Computed values

P diffusion along the symmetric tilt grain boundary of hcp Ru with boundary plane (10-11) and tilt axis [1-210] was studied in RPBE (remark: the same calculation in r2SCAN missed its lab check), where its migration energy of the P–vacancy pair on Ru sites along [1-210] equals 1.93 eV, its migration energy of the P–vacancy pair on Ru sites along [10-1-2] equals 2.24 eV, its P interstitial(cy) migration barrier along [1-210] equals 1.25 eV and its P interstitial(cy) migration barrier along [10-1-2] equals 2.42 eV.